| crystal | symmetry | theory | maximum on-site magnetic moment [μB] | magnetic polarization J [T] | min(E<sub>non</sub>-FM) − E<sub>FM</sub> [meV per magnetic atom] |
|---|---|---|---|---|---|
| CaMn2N2 | I4/mmm | r2SCAN | 3.09 | 0.00 | -471 |
| sodium chromium molybdenum sulfide Na<sub>2</sub>CrMoS<sub>4</sub> | P2/c, #13 | r2SCAN | 2.75 | 0.00 | -176 |
| Br<sub>7</sub>MoOW | P1, #1 | r2SCAN+rVV10 | 2.04 | 0.00 | -172 |
| lithium aluminum vanadium oxide LiAlVO<sub>4</sub> | Imma, #74 | r2SCAN | 0.76 | 0.00 | -28 |